Calculated properties

[PBEsol on HSE06 geometries] α-quartz SiO₂ (P3₂21), N–Cu defect pair (N_O–Cuᵢ), charge +1, spin 1/2, about C1 symmetry, nucleus: O with 2 Si at 1.63 to 1.67 Å and 1 Cu at 2.31 Å, 2.31 Å from the atom with the most spin: isotropic ¹⁷O HFCC = -25.7 MHz, electron–nuclear dipolar coupling constant T for ¹⁷O (A∥ = A_iso + 2T) = -8.51 MHz, e²qQ/h for ¹⁷O = -4.50 MHz, Voronoi spin population of the atom = 0.048 electrons
[HSE06] monoclinic HfO2 (P21/c), Mg on Hf's site next to a vacancy of O, charge -1, spin 1/2, on the O site with 3 Hf at a mean 2.08 Å, about C1 symmetry, nucleus: O with 2 Hf at 1.99 to 2.01 Å and 1 Mg at 2.11 Å, 3.63 Å from the atom with the most spin: isotropic ¹⁷O HFCC = -12.5 MHz, electron–nuclear dipolar coupling constant T for ¹⁷O (A∥ = A_iso + 2T) = -2.14 MHz, e²qQ/h for ¹⁷O = 1.04 MHz, electric field gradient asymmetry parameter = 0.28, Voronoi spin population of the atom = 0.031 electrons, spin-up minus spin-down s occupation in the atom's PAW sphere = 0.001 electrons
[HSE06] theta-Al₂O₃, Al vacancy (V_Al), charge 0, spin 3/2, on the Al site with 4 O at a mean 1.77 Å, about C2 symmetry, nucleus: O with 2 Al at 1.90 Å, with the most spin, mean of 2 alike (remark: the ground state is unsure): isotropic ¹⁷O HFCC = -15.6 MHz, electron–nuclear dipolar coupling constant T for ¹⁷O (A∥ = A_iso + 2T) = -44.5 MHz, e²qQ/h for ¹⁷O = -15.6 MHz, electric field gradient asymmetry parameter = 0.23, Voronoi spin population of the atom = 0.907 electrons, spin-up minus spin-down s occupation in the atom's PAW sphere = 0.013 electrons